When Cd<sub>2</sub>AgZn in Pm is calculated with GGA-PBEsol, the Cd-site bond length averaged over the 13 nearest neighbours is 3.004 Å. We ran LDA on LaCoSi<sub>3</sub> in I4mm and found that its DOS near E<sub>F</sub> (about ±0.2 eV) is 0.371 states/eV per atom. When Nb2Cr3Mo in R-3m (+1% biaxial strain in the (0001) plane) is calculated with LDA, the DOS near E<sub>F</sub> (about ±0.2 eV) is 1.276 states/eV per atom. We ran LDA on InAl<sub>3</sub>P<sub>3</sub>As in P3m1 and found that its calculated direct band gap is 1.553 eV.